{"compound": "Mn6Te5S", "space_group": "R3", "method": "r2SCAN", "maximum local spin moment [μB]": 4.391}
{"compound": "Fe2InGa3Se8", "space_group": "#5", "system": "spins ferromagnetic", "method": "MS-PBEl", "maximum local spin moment [μB]": 3.329}
{"compound": "Mn2Ag2AsS6", "space_group": "C2/c", "method": "HSE06", "remark": "doubtful: the cells may differ in a second way, such as a distortion that only some of them made, so their differences needn't come from the stated change", "maximum local spin moment [μB]": 3.576}
{"compound": "TiVS4", "space_group": "#164", "method": "HISS", "maximum local spin moment [μB]": 1.070}